Computed values

PtF6 (Pnma)
functional: r2SCAN+rVV10
electron occupation of the 5d subshell per platinum atom: 6.8
DOS-weighted average of E − E_F over occupied Pt 5d states: -5.56 eV
electron occupation of the 2p subshell per fluorine atom: 5.4
DOS-weighted average of E − E_F over occupied F 2p states: -3.17 eV

intermetallic Hf5TiRh4 (P4/mmm, tetragonal)
functional: DFT-r2SCAN
magnetic moment per atom: 0.00 μB per atom

SrEuCu2S2F2 (P4mm, tetragonal)
functional: DFT-r2SCAN
Eu local moment: 6.72 μB

intermetallic NiPt4CuGa2 (P4/mmm, tetragonal)
functional: DFT-r2SCAN
heat of formation: -0.45 eV atom⁻¹

CrMnB3 (chromium manganese boride) (Cmcm, orthorhombic)
functional: DFT-r2SCAN
Cr 3d PDOS at E_F (states/eV/Cr atom): 0.89
Mn 3d PDOS at E_F (states/eV/Mn atom): 0.58
B 2p PDOS at E_F (states/eV/B atom): 0.071

intermetallic Sc2Ru2Al (Immm, orthorhombic)
functional: DFT-r2SCAN
average Sc Bader charge: 1.54 e
average Ru Bader charge: -2.21 e
average Al Bader charge: 1.35 e

C7H14O6P2 (C2/c, monoclinic)
functional: r2SCAN+rVV10
electron effective mass for density of states calculations: 1.2 m0
N_c at 300 K: 3.3e+19 cm⁻³
energy distance from the lowest conduction band to the next: 0.46 eV
m_h*: 37 m0
DOS effective mass m*_DOS (holes): 23 m0
hole effective density of states (Nv) at 300 K: 2.7e+21 cm⁻³

intermetallic Ca2MgAu2Al3 (Cm, monoclinic)
functional: DFT-r2SCAN
interband ε_2 at 3 eV: 12
interband ε_2 at 5 eV: 4.1

Cu2Al2TeSe3 (C2, monoclinic)
functional: r2SCAN with spin–orbit coupling
SOC-induced split-off energy of the valence band: 0.19 eV
valence-band spin-splitting energy: 3 meV
valence-band linear Rashba/Dresselhaus spin-splitting coefficient: 0.17 eV Å
magnitude of the conduction-band spin splitting: 1 meV
conduction band spin splitting parameter α_c: 0.10 eV Å

intermetallic Y2NiRhGa4 (Amm2, orthorhombic)
functional: DFT-r2SCAN
bulk modulus K: 102 GPa

Gd2Nb3Ge4 (Pnma)
functional: DFT-r2SCAN
closest Ge–Ge contact distance: 2.62 Å
minimum niobium–germanium bond distance d_min: 2.63 Å
minimum gadolinium–germanium bond distance d_min: 2.87 Å

Au5InGe (gold indium germanide) (P4/mmm, tetragonal)
functional: DFT-r2SCAN
calculated energy gap: 0.00 eV

Sc2HfTe4 (scandium hafnium telluride) (C2/m, monoclinic)
functional: r2SCAN+rVV10
heat of formation: -1.24 eV atom⁻¹

intermetallic SrCa5Mg4 (P4/mmm, tetragonal)
functional: DFT-r2SCAN
volume-normalized absorption cross section of a small nanosphere in water (400–700 nm): 42 μm²/μm³
volume-normalized absorption cross section of a small nanosphere in water (700–1350 nm): 6.9 μm²/μm³

Ta3BC2 (I4/mmm, tetragonal)
functional: DFT-r2SCAN
electron occupation of the 5d subshell per tantalum atom: 3.7
DOS-weighted average of E − E_F over occupied Ta 5d states: -4.64 eV
electron occupation of the 2p subshell per boron atom: 2.6
DOS-weighted average of E − E_F over occupied B 2p states: -3.73 eV
electron occupation of the 2p subshell per carbon atom: 3.4
DOS-weighted average of E − E_F over occupied C 2p states: -4.81 eV

BaSr7 (Fm-3m)
functional: DFT-r2SCAN
bulk modulus K: 12 GPa

MgCu2-type YbNi2
functional: DFT-r2SCAN
450 nm reflectance: 47 %
550 nm reflectance: 58 %
633 nm reflectance: 58 %
650 nm reflectance: 58 %

Tl2MnBr5 (thallium manganese bromide) (P4/mmm, tetragonal)
functional: r2SCAN+U+rVV10
minimum manganese–bromine bond distance d_min: 2.53 Å
minimum thallium–bromine bond distance d_min: 3.57 Å

intermetallic Ca2PtAu (Fm-3m, cubic)
functional: DFT-r2SCAN
real permittivity ε′ at 633 nm: -11
dielectric loss factor ε″ at 633 nm wavelength: 20

La2O2Te (I4/mmm, tetragonal)
functional: GW (G0W0 from r2SCAN)
calculated smallest valence-to-conduction band separation at the same k-point: 3.92 eV
quasiparticle weight at the valence band maximum: 0.79
quasiparticle renormalization factor Z at the CBM: 0.80
calculated electronic band gap E_g with SOC included: 3.18 eV
calculated smallest direct gap including spin–orbit coupling (SOC): 3.66 eV

intermetallic Mg3PtAg2 (P4/mmm, tetragonal)
functional: DFT-r2SCAN
average Mg Bader charge: 1.58 e
average Pt Bader charge: -2.02 e
average Ag Bader charge: -1.37 e

Ta7Ru6B8 (tantalum ruthenium boride) (P6/m, hexagonal), 99Ru Mössbauer spectrum
functional: DFT-r2SCAN
ruthenium isomer shift referenced to metallic ruthenium: -0.16 mm/s
electric quadrupole interaction parameter eQV_zz for ruthenium: 0.62 mm/s
V_zz at the Ru nucleus: 8.05 ×10²¹ V/m²
electric field gradient asymmetry η at the ruthenium nucleus: 0.92

ZnC2O4N4H6 (Pc, monoclinic)
functional: r2SCAN+rVV10
m_h* along [101]: 1.1 m0
hole eff. mass (b direction): 3.5 m0
hole effective mass along a direction 20° from [10−1]: 20 m0

Ca3Rh6P5 (calcium rhodium phosphide) (Pmmn, orthorhombic)
functional: DFT-r2SCAN
heat of formation: -1.05 eV atom⁻¹